Computed values

formula; symmetry; system; theory; remark; result; expt.
Fe2GeSi; P21; (001) surface, 4.6 Å film; GGA-PBE; -; "mean nearest-neighbour distance 2.346 angstrom; slab thickness between the outermost nuclei 3.326 angstrom; shortest interatomic distance d_min 2.286 angstrom"; -
chalcopyrite CdSnSb₂; -; under +0.75% of biaxial strain in the (001) plane; GGA-PBEsol; doubtful; c-axis lattice parameter 12.85 angstrom; -
MoReS4; Pmma; sheet, 2 layers; LDA; -; density of states N(E) averaged over approximately E_F ± 0.2 eV 0.454 states/eV per atom; -
3R-tungsten disulphide; -; two-dimensional (2D) nanosheet, 2 layers; r²SCAN+D3(BJ); -; "mean nearest-neighbour distance 2.406 angstrom; distance between the outermost atomic planes 9.346 angstrom; average interlayer spacing 6.223 angstrom"; -
zinc-blende boron phosphide(110); -; 4.8 Å film; HSE; doubtful: the step to a band edge, which was taken from another method's bands, may not hold here; conduction band minimum below the vacuum level 6.0 eV; -
Ti₃SeS₂; #187; manganese-for-titanium substitution (next to 3 S and 3 Se), 1 in 12; GGA-PBE; -; "density of states N(E) averaged over approximately E_F ± 0.4 eV 0.438 states/eV per atom; spin polarisation of the electronic states near the Fermi level 13.21 %; total magnetization of the cell 2.933 μ_B; largest atomic spin magnetic moment 3.366 μ_B"; -
TaNbN; P3m1; (11-20) surface, 6.2 Å film; BLYP; -; workfunction 2.9 eV; -
NbMoSe₄; #187; sulfur-for-selenium substitution (next to 3 Nb), 1 in 16; GGA-PBE; doubtful; density of states N(E) averaged over approximately E_F ± 0.4 eV 0.385 states/eV per atom; -
CuPt-type In₀.₅Ga₀.₅As; -; -; GGA-PBE; -; mean atomic volume 27 A^3/atom; -
Pb₃SnO₄; #6; two-dimensional (2D) nanosheet, 1 layer; HSE; -; calculated smallest direct gap 3.244 eV; -
MgZn₅O₆; #156; sulfur-for-oxygen substitution (site 2 of 6), 1 in 18; PBE+D3(BJ); -; "calculated max. energy gap near E_F 0.900 eV; calculated ε(lowest unoccupied) − ε(highest occupied) 0.900 eV"; -
BiSbSeTe₂; #160; two-dimensional (2D) nanosheet, 2 layers; PBE+D3(BJ); -; cleavage energy E_cl 0.5 J/m^2; -
MgCdZnTe3; P63mc; (10-10) surface, 3.9 Å film; LDA; -; valence band maximum below the vacuum level 5.5 eV; -
ordered MoS₀.₂₅Se₀.₇₅Te; #156; neutral tellurium antisite on the selenium site (site 2 of 3), 48-atom cell, from the pure elements; GGA-PBEsol; doubtful: it includes the strain energy of another functional's geometry; formation energy E_f 0.5 eV; -
MnP-type NiSi; Pnma; (001) surface, 5.6 Å film; r²SCAN; -; density of states N(E) averaged over approximately E_F ± 0.2 eV 0.607 states/eV per atom; -
tetragonal hafnium dioxide(100); -; 3.6 Å film; GGA-PBE; -; conduction band minimum below the vacuum level 2.2 eV; HfO2 (phase not stated): electron affinity = 2.5 eV
Ca₂Pt₃O₈; #166; -; GGA-PBEsol; -; "calculated max. energy gap near E_F 0.935 eV; calculated ε(lowest unoccupied) − ε(highest occupied) 0.935 eV"; -
tungsten semicarbide(010); #60; 6.0 Å film; PET-OMAD-S (machine-learned potential); -; γ_surf 3.5 J/m^2; -
InGaO₃; #148; tin-for-gallium substitution, 1 in 8; GGA-PBE; -; substitutional energy 1.2 eV; -
zinc-blende CdS; F-43m; (110) surface, 16.7 Å film; HSE; -; calculated band gap E_g 2.4 eV; bulk CdS (sphalerite, F-43m): band gap = 2.42 eV (298 K)
In₂Ga₃AlP₆; #1; neutral indium vacancy (site 1 of 2), 24-atom cell, from the pure elements; PBE+D3; doubtful: it includes the strain energy of another functional's geometry; formation energy E_f 4.0 eV; -
HfGeSi₄N₈; #6; -; HSE06@PBE; -; calculated band gap E_g 4.2 eV; -
LiAg₂(0001); #164; 6.8 Å film; PBE+D3; -; workfunction 4.2 eV; -
MoGeSi(010); #11; 3.4 Å film; GGA-PBEsol; -; calculated band gap E_g 0.0 eV; -
gamma-aluminium hydride(001); -; 8.6 Å film; GGA-PBEsol; -; valence band maximum below the vacuum level 5.7 eV; -
Ba₂TiNbO₆; #65; phosphorus-for-oxygen substitution (next to 2 Ti), 1 in 18; SevenNet-0 (machine-learned potential); -; substitutional energy 5.5 eV; -
ordered Hf₀.₅Zr₀.₅O₂; #50; indium-for-hafnium substitution, 1 in 4; GGA-PBEsol; -; "calculated max. energy gap near E_F 3.923 eV; calculated ε(lowest unoccupied) − ε(highest occupied) 0.000 eV"; -
Al₂InGa₉Se₃S₉; #157; -; r²SCANh; -; calculated band gap E_g 2.3 eV; -
dyscrasite (Ag₃Sb); #25; cadmium-for-silver substitution (site 3 of 3), 4.17% Cd; GGA-PBE; -; density of states N(E) averaged over approximately E_F ± 0.4 eV 0.307 states/eV per atom; -
ordered Cs₀.₅K₁.₅AgBi; #6; -; GGA-PBE; -; "average distance from K to its 15 nearest neighbors 4.099 angstrom; average distance from Cs to its 15 nearest neighbors 4.098 angstrom"; -
W2S3Se; Pmn21; neutral S vacancy (site 2 of 3), 24-atom cell, from the pure elements; PBE+D3(BJ); -; formation energy E_f 3.6 eV; -
Bi₂Te₂Se; #166; -; PBE+D3(BJ); -; "unit cell dimension a 4.298 angstrom; c-axis lattice parameter 29.74 angstrom"; a = 4.28, c = 29.86 Å